DFT results

CuBiSBr$_{2}$ (Cmcm, orthorhombic) by HSE => calculated band gap 1.20 eV